SevenNet-l3i5 (machine-learned potential) gives the (11-20) surface of AgCuAl4 (P3m1) (7.1 Å film) a specific surface energy of 0.90 J/m2.